| crystal | symmetry | system | method | calculated Eg^dir [eV] |
|---|---|---|---|---|
| MgHgS2 | C2/m | on the lattice of MgHgSe2 | GW (G0W0@PBEsol) | 2.863 |